amorphous InGaZnO4 (cooled at 3 K/ps), O atom (bonded to 1 In and 2 Ga at 1.84 to 2.32 Å), defect-free, quenched sample 8; LAK on r2SCAN geometries (remark: such values missed their lab check; a learned potential made the glass); quadrupole coupling C_Q of ¹⁷O: 3.87 MHz
gaseous RhMe3⁻, anion of: trimethylrhodium; ωB97M-V//ωB97X-D3(BJ); ground-state spin multiplicity: 2
aqueous conversion of [Sn(C2H4NO2)(H2O)2]⁺ (distorted seesaw, singlet, ligand bound by 1 amine N and 1 carboxyl O) to [Sn(C2H5NO2)(OH)(H2O)]⁺ (trigonal pyramidal, singlet, ligand bound by 1 carboxyl O, protonated at amine N), balanced by liquid water; ligand, in any protonation state: glycinate; ωB97M-V/SMD//B3LYP-D4 with no outer waters (remark: not checked against measurements); standard Gibbs energy change at 25 °C: 1.3 kJ/mol
bare Cu(111) versus amorphous SiO2 with 4.1 OH per nm², initial uptake of bis(cyclopentadienyl)cobalt after the inhibitor (dimethylamino)trimethylsilane (100 Pa; a full layer wherever it stays), precursor at 10 Pa; transition-state theory on rev-vdW-DF2//r2SCAN+rVV10 (no better than guessing on published processes) (remark: this method missed its lab check on sticking probabilities; first steps on ideal surfaces, not a film's selectivity; one patch of a glass that a learned potential made; the slab has a lower form; this approach missed its lab check on selectivity; uptake on Cu(111) may be too high; uptake on SiO2 is rough); log10 of the uptake rate on Cu(111) over that on SiO2 (150 °C): 32.2; log10 of the uptake rate on Cu(111) over that on SiO2 (250 °C): 25.8